## ZnBeO2 [I-42d, tetragonal]
DFT (r2SCAN) results
density of states effective mass for electrons: 0.39 m₀
effective density of states in the conduction band at 300 K: 6e+18 cm^-3
CB1–CB2 separation: 2.89 eV
hole mass: 2.0 m₀
m*_DOS,h: 2.2 m₀
effective DOS N_v (T = 300 K): 8e+19 cm^-3

## Ho2BiO2 [I4/mmm]
DFT (r2SCAN) results
mean atomic volume: 19.7 A^3/atom

## Ba2Ge5N8 [Pmn2_1, orthorhombic]
r²SCAN shifted to the HSE06 gap results
static refractive index n(0): 2.18
ε_inf: 4.77
refractive index n (λ = 589 nm): 2.25
long-wavelength refractive-index anisotropy: 0.046
birefringence at 589 nm: 0.051
Abbe number (ν_d): 26

## Li4HgCl6 [Cm]
r²SCAN+rVV10 results
d_NN(Li–Cl): 2.43 Å
d_NN(Hg–Cl): 2.54 Å